{"formula": "(0001) face of alpha-quartz SiO2 bearing 9.7 geminal silanols per square nanometer", "case": "etch step (*O)Si(OH)3 + HF(g) → *OH + SiF(OH)3(g) (HF breaking the last Si-O back bond; once the site has reacted with 1 H2O), A_cell = 1.44 nm²", "xc": "HSE06-D3(BJ)//r2SCAN+rVV10 with a CCSD(T) cluster correction", "remark": "r2SCAN+rVV10 missed its lab check on barriers", "E_a (from the adsorbed state) [eV]": 1.34, "TS energy relative to isolated reactants [eV]": 1.08, "backward barrier from the surface-bound products [eV]": 1.83, "overall E_a (max. rise from any state to a later one, incl. desorption) [eV]": 1.34}
{"formula": "clean Ru(0001)", "case": "(cyclopentadienyl)tris(dimethylamido)hafnium adsorbed on a full inhibitor layer of (dimethylamino)trimethylsilane (bound by SiMe3(NMe2) → SiC5H14N* + ½ H2; 1.9 per nm²), in-plane cell area 1.57 nm²", "xc": "optB88-vdW//r2SCAN+rVV10", "remark": "not checked against measurements", "molecular adsorption energy (negative if bound) [eV]": -0.55}
{"formula": "Si(100)-(2×1), with one H on each dimer atom, after replacing 3.4 H per nm² by Br", "case": "1.18 nm² cell", "xc": "rev-vdW-DF2//r2SCAN+rVV10", "remark": "r2SCAN+rVV10 missed its lab check on level shifts", "ΔE_vac vs. the unmodified surface (referenced to the potential deep in the slab) [eV]": 0.60}
{"formula": "2H-tungsten(IV) selenide", "sg": "P63/mmc", "case": "substitutional beryllium impurity at the tungsten site, Δμ_i = 0 for all elements, relative to the elemental phases", "xc": "rev-vdW-DF2 with HSE06 band edges", "remark": "a lower state may be missing; not checked against measurements", "formation energy for E_F in the middle of the band gap [eV]": 3.43, "most stable charge state with the Fermi level at midgap [e]": -1}
{"formula": "Nb at a Σ = 11 (332)[1-10] symmetric tilt GB in body-centred cubic Mo", "case": "solute concentration at the boundary of 1 atom/0.93 nm²", "xc": "r2SCAN", "remark": "not checked against measurements", "FS segregation energy with the solute in its most stable site on either fracture surface, substitutional site in bulk Mo as zero (negative = bound) [eV]": -0.19}
{"formula": "gas-phase unimolecular decomposition of the TiCl3(NCO) cation to TiCl2(NCO) + Cl⁺", "xc": "ωB97M-V//ωB97X-D3(BJ)", "remark": "not checked against measurements", "dissociation energy at 0 K [eV]": 5.73}
{"formula": "tetragonal polymorph of Hf0.5Zr0.5O2 (P42/nmc) with germanium replacing 6.25% of the host cations", "case": "epitaxially strained to the (001) plane of the polar phase at +2% biaxial strain, in its own lowest-energy orientation, single Hf15Zr15Ge2O64 SQS", "xc": "r2SCAN+rVV10", "remark": "not checked against measurements; the tetragonal cell is distorted, and is tetragonal only on average", "shortest edge length of the pseudo-cubic unit cell [Å]": 5.024, "intermediate pseudo-cubic cell parameter [Å]": 5.118, "long-axis lattice parameter of the pseudocubic cell [Å]": 5.383}
{"formula": "beta-Si3N4", "sg": "P63/m", "case": "interstitial O next to interstitial O, charge 0, on the N site with 3 Si at 1.73 to 1.74 Å", "xc": "r2SCAN", "Si Bader charge (one atom, 1.5 Å from the defect center) [e]": 3.10, "N Bader charge (one atom, 1.5 Å from the defect center) [e]": -0.68, "Si Bader charge (one atom, 1.8 Å from the defect center) [e]": 3.13, "Si Bader charge (one atom, 2.2 Å from the defect center) [e]": 3.10, "partial charge q from Bader analysis of one N atom 2.7 Å away from the defect center, the lower in signed value of 2 types there [e]": -2.23, "N QTAIM charge (single atom, 2.7 Å from the defect centre, higher-valued of 2 site types there) [e]": -1.10}
{"formula": "calcium disilicide", "sg": "R-3m", "case": "silicon vacancy, 6c silicon site, first neighbor another silicon atom 2.43 Å away", "xc": "PBEsol + defect scattering theory", "remark": "not checked against measurements", "Tr(Δρ_0)/(3c) (c → 0) [μΩ cm per at.%]": 42.1}
{"formula": "zinc-blende ZnSe", "sg": "F-43m", "case": "iron interstitial", "xc": "r2SCAN with HSE06 band edges", "remark": "a lower state may be missing; less sure for a partly filled d or f shell; the host's gap may be too narrow", "charge-state transition level (2+/+) referenced to the VBM [eV]": 0.95, "charge-state transition level (2+/+) under the CBM [eV]": 1.47, "charge-state transition level (+/0) referenced to the VBM [eV]": 2.38, "charge-state transition level (+/0) under the CBM [eV]": 0.04}
{"formula": "an adatom of Se on free-standing monolayer h-BN", "xc": "HSE06", "remark": "the conduction band edge is a weakly bound state; such values missed their lab check", "charge-state transition level (+/0) under the CBM [eV]": 5.75, "charge-state transition level (0/-) under the CBM [eV]": 1.94}
{"formula": "the gas-phase dissociation CH3I⁺ → CH2I⁺ + H", "xc": "ωB97M-V//ωB97X-D3(BJ)", "remark": "not checked against measurements", "dissociation energy at 0 K [eV]": 3.34}
{"formula": "hydroxyl-terminated α-Al2O3(0001) at a bridging OH coverage of 15.3 nm⁻²", "case": "B atom (bonded to 3 F, and to O of the surface) of intact adsorbed BF3, coverage 0.73 × 10¹⁴ cm⁻²", "xc": "HSE06 ΔSCF on r2SCAN+rVV10 geometries", "remark": "not checked against measurements", "B 1s XPS peak shift in binding energy, referenced to B with 3 bonded F neighbours in BF3 vapour [eV]": -4.21}
{"formula": "free-standing (111) slab of polar orthorhombic (Pca21) Hf0.5Zr0.5O2 with 4 cation layers", "case": "[001] polar axis, Hf and Zr on alternating atomic planes, coverage per 45 Å² of 1 OH⁻ (positive face) and 1 H⁺ (negative face)", "xc": "r2SCAN+rVV10", "remark": "not checked against measurements", "⟨d(M–OH)⟩ for μ_2-OH on the P+ face [Å]": 2.26, "average net Bader charge of 2-fold cation-coordinated OH at the positive polar surface [e]": -0.69}
{"formula": "oxygen vacancy near the a-HfO2/a-InGaZn4O7 interface", "case": "2.0 Å into the amorphous InGaZn4O7 from interface 2, total charge +2, reaction: H in the O vacancy + H on a nearby anion → the vacancy + H2", "xc": "HISS", "remark": "one path at one site in one model; the H2 is bound to the site; not checked against measurements", "E_a,fwd [eV]": 1.84, "reverse barrier [eV]": 0.77, "E_FS − E_IS [eV]": 1.07}
{"formula": "InGaZnO4 in the amorphous state", "case": "Zn atom (bonded to 5 O at 1.99 to 2.20 Å), no defects, quench #6", "xc": "HSE06 on r2SCAN geometries", "remark": "such values missed their lab check; a learned potential made the glass", "⁶⁷Zn quadrupolar coupling constant C_Q [MHz]": 13.3}